Calculated properties

## Co₇Fe₂Zr₂Hf [C2, No. 5]
PBEsol+DMFT results
largest local d moment surviving at long times in the paramagnet: 1.229 μ_B
largest instantaneous d-electron local moment: 2.112 μ_B
quasiparticle mass renormalisation: 2.047

## La2CoPtGe4 [Amm2], (010) surface, 6.4 Å film
PBEsol+DMFT results
largest local d moment surviving at long times in the paramagnet: 0.392 μ_B
largest instantaneous d-electron local moment: 1.473 μ_B
quasiparticle mass renormalisation: 1.154

## PdPt₂Cr [P4/mmm, No. 123], substitutional manganese on the chromium site (MnCr), 1-in-8 replacement
PBEsol+DMFT results
largest local d moment surviving at long times in the paramagnet: 3.988 μ_B
largest instantaneous d-electron local moment: 4.086 μ_B

## AlCoMn₂ [F4̄3m, No. 216], substitutional copper on the cobalt site (CuCo), 12.5% Cu-doped
PBEsol+DMFT results
largest local d moment surviving at long times in the paramagnet: 3.280 μ_B
largest instantaneous d-electron local moment: 3.503 μ_B

## Sn2WMo2S10 [Cm], sheet, 1 layer
PBEsol+DMFT results
largest local d moment surviving at long times in the paramagnet: 0.045 μ_B
largest instantaneous d-electron local moment: 1.732 μ_B

## Pt2CuAl [P4/mmm], Mn substituting for Al, 1 in 8
PBEsol+DMFT results
largest local d moment surviving at long times in the paramagnet: 3.999 μ_B
largest instantaneous d-electron local moment: 4.091 μ_B

## Mg2RuIn [Cmcm]
PBEsol+DMFT results
largest local d moment surviving at long times in the paramagnet: 0.072 μ_B
largest instantaneous d-electron local moment: 1.341 μ_B
quasiparticle mass renormalisation: 1.132

## Pd₃V [Pm3̄m, No. 221]
PBEsol+DMFT results
largest local d moment surviving at long times in the paramagnet: 1.749 μ_B
largest instantaneous d-electron local moment: 2.451 μ_B